| crystal | symmetry | system | functional | remark | result |
|---|---|---|---|---|---|
| HfNbSn | I4/mmm | - | DFT (PBEsol) | - | electronic DOS in a window of about ±0.2 eV centered on the Fermi energy 0.510 states/eV per atom; Voigt–Reuss–Hill shear modulus 37.83 GPa; polycrystalline Young's modulus (Hill) 103.9 GPa; elastic stiffness coefficient c11 153.2 GPa; elastic stiffness coefficient c12 140.6 GPa; elastic stiffness coefficient c13 100.3 GPa |
| Mn₃Rh | - | (111) slab, ca. 8 Å thick | DFT (PBEsol) | - | electronic DOS in a window of about ±0.2 eV centered on the Fermi energy 1.354 states/eV per atom |
| Sc3NiAu2 | P-3m1 | (10-10) surface, 8.0 Å film | hybrid DFT (HSE06) | - | electronic DOS in a window of about ±0.2 eV centered on the Fermi energy 0.491 states/eV per atom |
| Sc₃CoIn₂ | P4/mmm | (110) face, t_film = 4.5 Å | r2SCAN+rVV10 | - | electronic DOS in a window of about ±0.2 eV centered on the Fermi energy 0.664 states/eV per atom; electron spin polarization in an energy window around E_F -18.50 %; highest spin moment of any atom 1.419 μB |
| Mo₃Co₃Al₂ | R32 | (10-10) face, t_film = 10.0 Å | hybrid DFT (HSE06) | - | electronic DOS in a window of about ±0.2 eV centered on the Fermi energy 0.556 states/eV per atom |
| Nb₁₀Ge₇ | P-31m | (11-20) face, t_film = 7.8 Å | DFT (r2SCAN) | - | electronic DOS in a window of about ±0.2 eV centered on the Fermi energy 0.550 states/eV per atom |
| CoPt₂Ni | I4/mmm | - | r2SCAN+rVV10 | - | electronic DOS in a window of about ±0.2 eV centered on the Fermi energy 0.900 states/eV per atom; average Fermi velocity 3.482 10⁵ m/s; electron spin polarization in an energy window around E_F -65.54 %; highest spin moment of any atom 2.202 μB |
| Zr2Ru3PdSi3 | Amm2 | (010) surface, 21.7 Å film | DFT (LDA) | - | electronic DOS in a window of about ±0.2 eV centered on the Fermi energy 0.588 states/eV per atom |
| ScW | P4/nmm | (110) face, t_film = 9.1 Å | hybrid DFT (HSE06) | - | electronic DOS in a window of about ±0.2 eV centered on the Fermi energy 0.624 states/eV per atom |
| V₅Pd | C2/m | (010) face, t_film = 9.1 Å | DFT (r2SCAN) | - | electronic DOS in a window of about ±0.2 eV centered on the Fermi energy 1.208 states/eV per atom |
| HfIrCuAl | F-43m | (110) face, t_film = 4.4 Å | DFT (PBEsol) | - | electronic DOS in a window of about ±0.2 eV centered on the Fermi energy 1.003 states/eV per atom |
| Ir₂NiO₆ | P4₂/mnm | (001) face, t_film = 18.5 Å | DFT (r2SCAN) | - | electronic DOS in a window of about ±0.2 eV centered on the Fermi energy 0.345 states/eV per atom; electron spin polarization in an energy window around E_F 30.11 %; highest spin moment of any atom 1.543 μB |
| Pd2NiSn4 | R-3m | (10-11) surface, 14.4 Å film | DFT (PBEsol) | - | electronic DOS in a window of about ±0.2 eV centered on the Fermi energy 0.469 states/eV per atom |
| TiVC | I4₁md | (110) face, t_film = 4.3 Å | DFT (PBEsol) | - | electronic DOS in a window of about ±0.2 eV centered on the Fermi energy 0.764 states/eV per atom |
| Ti₂TaAl₃ | Cmmm | (010) face, t_film = 5.9 Å | hybrid DFT (HSE06) | - | electronic DOS in a window of about ±0.2 eV centered on the Fermi energy 0.794 states/eV per atom |
| BaSr2Pd2 | Cmc21 | - | mBEEF | - | electronic DOS in a window of about ±0.2 eV centered on the Fermi energy 0.467 states/eV per atom |
| Mg₆PtAg₂ | P-3m1 | (10-10) face, t_film = 8.1 Å | MS-PBEl | doubtful: the cells may differ in a second way, such as a distortion that only some of them made, so their differences needn't come from the stated change | electronic DOS in a window of about ±0.2 eV centered on the Fermi energy 0.434 states/eV per atom |
| SrMgAg5 | I-4m2 | (100) surface, 7.2 Å film | DFT (r2SCAN) | doubtful | electronic DOS in a window of about ±0.2 eV centered on the Fermi energy 0.353 states/eV per atom |
| PtBi₂Se | R-3m | (11-20) face, t_film = 7.9 Å | r2SCAN+SOC | - | electronic DOS in a window of about ±0.2 eV centered on the Fermi energy 0.558 states/eV per atom |
| NbNi2Al | P63/mmc | (10-10) surface, 10.4 Å film | DFT (PBEsol) | - | electronic DOS in a window of about ±0.2 eV centered on the Fermi energy 0.907 states/eV per atom |
| Au₃Sn₂ | Fdd2 | (010) face, t_film = 10.4 Å | DFT (LDA) | - | electronic DOS in a window of about ±0.2 eV centered on the Fermi energy 0.369 states/eV per atom |
| Ti₃Te₂ | I4/mmm | 2D form, 3-layer slab | HSE06+D3(BJ) | - | electronic DOS in a window of about ±0.2 eV centered on the Fermi energy 0.459 states/eV per atom |
| TiAuZn₂ | - | (110) slab, ca. 9 Å thick | DFT (r2SCAN) | - | electronic DOS in a window of about ±0.2 eV centered on the Fermi energy 0.549 states/eV per atom |
| Ca3Ga4Si2 | - | (110) film, about 8 Å thick (on the ordered crystal's own axes), with Sr for the outermost Ca | DFT (r2SCAN) | - | electronic DOS in a window of about ±0.2 eV centered on the Fermi energy 0.507 states/eV per atom |
| TiPtGe₂ | Pmc2₁ | (010) face, t_film = 19.3 Å | DFT (r2SCAN) | - | electronic DOS in a window of about ±0.2 eV centered on the Fermi energy 0.551 states/eV per atom |
| WMoGe₄ | - | (110) slab, ca. 9 Å thick | DFT (PBEsol) | - | electronic DOS in a window of about ±0.2 eV centered on the Fermi energy 0.631 states/eV per atom |
| Mo₂AlC | R3m | (11-20) face, t_film = 4.5 Å | DFT (r2SCAN) | - | electronic DOS in a window of about ±0.2 eV centered on the Fermi energy 0.650 states/eV per atom |
| IrRh₂In₃ | - | (010) slab, ~13 Å slab cut parallel to {110} of the cubic parent structure, with Tl occupying the outermost In sites | DFT (r2SCAN) | - | electronic DOS in a window of about ±0.2 eV centered on the Fermi energy 0.477 states/eV per atom |
| Mg₃Y₃CuSi₂ | P-62m | (10-10) face, t_film = 12.4 Å | hybrid DFT (HSE06) | - | electronic DOS in a window of about ±0.2 eV centered on the Fermi energy 0.404 states/eV per atom |
| Y3CoTe | P21/m | (010) surface, 5.8 Å film | DFT (r2SCAN) | - | electronic DOS in a window of about ±0.2 eV centered on the Fermi energy 0.940 states/eV per atom |
| Mg₂YAg | F-43m | (110) face, t_film = 9.9 Å | DFT (r2SCAN) | - | electronic DOS in a window of about ±0.2 eV centered on the Fermi energy 0.683 states/eV per atom |
| Nb₂IrAl₃ | - | (10-10) slab, thickness ≈ 9 Å, indices referred to the ordered cell, Ga substituted for the outermost Al | DFT (PBEsol) | - | electronic DOS in a window of about ±0.2 eV centered on the Fermi energy 0.515 states/eV per atom |